crystal; symmetry; functional; remark; result
CaMg6MnO8; P4/mmm; r2SCAN+U; -; net magnetization 0.0 Bohr magnetons per atom
vacancy-ordered double perovskite rubidium hexabromotitanate(IV); -; r2SCAN+rVV10; -; bulk elastic modulus 18 GPa
hexagonal cesium neodymium sulfide (CsNdS2); P63/mmc, hexagonal; r2SCAN+rVV10; -; "11 component of the elastic stiffness tensor in Voigt notation 78.1 GPa; 12 component of the elastic stiffness tensor in Voigt notation 27.9 GPa; 13 component of the elastic stiffness tensor in Voigt notation 25.7 GPa; 33 component of the elastic stiffness tensor in Voigt notation 80.5 GPa; 44 component of the elastic stiffness tensor in Voigt notation 24.2 GPa"
LiCa2CeTe4; P2/m; r2SCAN+rVV10; -; "first-neighbor distance r(Li–Te) 3.09 Å; first-neighbor distance r(Ca–Te) 3.13 Å; first-neighbor distance r(Ce–Te) 3.14 Å"
orthorhombic calcium rhodium nitride (Ca7RhN6); Ibam, orthorhombic; r2SCAN; -; "rigidity modulus 48.9 GPa; tensile modulus 124 GPa; transverse contraction ratio 0.27; ρ_calc 3.46 g/cm3; modulus of hydrostatic compression 87.7 GPa; universal anisotropy factor A_U 0.33"
LaScO2Te; Cmcm; r2SCAN; elastically unstable; "11 component of the elastic stiffness tensor in Voigt notation 153 GPa; 12 component of the elastic stiffness tensor in Voigt notation 37.7 GPa; 13 component of the elastic stiffness tensor in Voigt notation 62.1 GPa; 22 component of the elastic stiffness tensor in Voigt notation 110 GPa; 23 component of the elastic stiffness tensor in Voigt notation 40.7 GPa; 33 component of the elastic stiffness tensor in Voigt notation 160 GPa"
orthorhombic intermetallic YCoSn2; Cmcm, orthorhombic; r2SCAN; -; "V_zz(Y) -3.68 ×10²¹ V/m²; quadrupole asymmetry parameter for yttrium 0.76; V_zz(Co) 4.87 ×10²¹ V/m²; quadrupole asymmetry parameter for cobalt 1; abs(C_Q) for Co 49.4 MHz; highest pure quadrupole resonance frequency of cobalt 9.47 MHz"
rhombohedral intermetallic Sr2Ca2Pt3; R-3m, rhombohedral; r2SCAN; -; "V_zz(Sr) -2.97 ×10²¹ V/m²; quadrupole asymmetry parameter for strontium 0.00; abs(C_Q) for Sr 21.9 MHz; highest pure quadrupole resonance frequency of strontium 3.65 MHz; V_zz(Ca) 1.80 ×10²¹ V/m²; quadrupole asymmetry parameter for calcium 0.00"
Ag7Au2In2Sn; Imm2; r2SCAN; -; density of electronic states at ε_F 0.25 per eV per atom
tetragonal ZrTlRb2OF5; I4mm, tetragonal; HSE06; -; theoretical band-gap energy 5.2 eV
Pd2PtAg6; C2/m; r2SCAN; -; "V_zz(Pd) 0.81 ×10²¹ V/m²; quadrupole asymmetry parameter for palladium 0.70; abs(C_Q) for Pd 13.0 MHz; highest pure quadrupole resonance frequency of palladium 3.61 MHz"
monoclinic intermetallic Pd8Cu2Au3; P2/m, monoclinic; r2SCAN; -; "occupation n_4d per Pd atom 9.4; DOS-weighted average of E − E_F over occupied Pd 4d states -2.16 eV; occupation n_3d per Cu atom 9.7; DOS-weighted average of E − E_F over occupied Cu 3d states -2.13 eV; occupation n_5d per Au atom 9.7; DOS-weighted average of E − E_F over occupied Au 5d states -3.95 eV"
tetragonal lithium silver copper bromide (LiAgCu2Br4); I-42m, tetragonal; r2SCAN+rVV10 shifted to the HSE06 gap; -; "long-wavelength index of refraction 1.95; electronic dielectric constant 3.82; refractive index at 589 nm 2.02; optical anisotropy Δn in the long-wavelength limit 0.019; birefringence at 589 nm 0.024; direct optical absorption onset E_onset at 1 μm⁻¹ 2.76 eV"
tetragonal lanthanum iridium palladium arsenide (La2Ir3PdAs4); P-4m2, tetragonal; r2SCAN; -; electronic density of states N(E_F) with SO coupling 0.52 per eV per atom
Sr2IrAu3Ga4; P-4m2; r2SCAN; -; "ε_2 at 3 eV excluding the intraband (Drude) term 7.6; ε_2 at 5 eV excluding the intraband (Drude) term 6.3"
tetragonal barium neodymium zinc sulfide (BaNd2ZnS5); I4/mcm, tetragonal; r2SCAN shifted to the HSE06 gap; 4f levels left out; "theoretical absorption edge offset above E_g 1.05 eV; direct optical absorption onset E_onset at 10 μm⁻¹ 3.45 eV; absorption coefficient at 589 nm from direct transitions 0.00 per μm; η_max of an ideal 0.5 μm thick solar cell (direct transitions only) 5.1 %"
C10H10ClNO4; P21/m; r2SCAN+rVV10; -; "V_zz(N) 2.78 ×10²¹ V/m²; quadrupole asymmetry parameter for nitrogen 0.79; abs(C_Q) for N 1.37 MHz; highest pure quadrupole resonance frequency of nitrogen 1.30 MHz; V_zz(Cl) 35.0 ×10²¹ V/m²; quadrupole asymmetry parameter for chlorine 0.10"
Sc6CuZn5; Cmmm; r2SCAN; -; "color coordinate L* 74; a* coordinate in CIELAB color space 0.00; CIE 1976 b* coordinate 2; C*_ab 2"
tetragonal strontium gallium niobium oxide (Sr2GaNbO6); I4/m, tetragonal; r2SCAN; -; "occupation n_4s per Ga atom 0.5; centroid of the occupied Ga 4s PDOS (E_VBM = 0) -6.09 eV; occupation n_4p per Ga atom 0.7; centroid of the occupied Ga 4p PDOS (E_VBM = 0) -3.87 eV; occupation n_4d per Nb atom 2.6; centroid of the occupied Nb 4d PDOS (E_VBM = 0) -3.58 eV"
monoclinic calcium gold nitride (Ca6Au3N); P21/c, monoclinic; r2SCAN; -; "V_zz(N) 0.86 ×10²¹ V/m²; quadrupole asymmetry parameter for nitrogen 0.59; abs(C_Q) for N 0.425 MHz; highest pure quadrupole resonance frequency of nitrogen 0.381 MHz"
C16H36Ag2N8O8; P-1; HSE06; -; "theoretical E_g^dir 5.02 eV; theoretical band gap with SOC 4.98 eV"
tetragonal CuK4RbO2Se; P4/mmm, tetragonal; r2SCAN+SOC; -; "energy separation of the spin-split valence bands 0.00 meV; linear spin-splitting coefficient for holes 0.00 eV Å; energy separation of the spin-split conduction bands 0.00 meV; conduction-band spin-splitting constant α 0.00 eV Å"
monoclinic Ca4Se3S; P2/c, monoclinic; r2SCAN+rVV10; -; "average Bader volume of Ca 13.6 Å3; average Bader volume of Se 37.2 Å3; average Bader volume of S 34.1 Å3"
tetragonal intermetallic MgZr2Mn; P4/mmm, tetragonal; r2SCAN; -; "magnetic polarization J 0.30 T; spin polarization ratio at the Fermi level 28 %"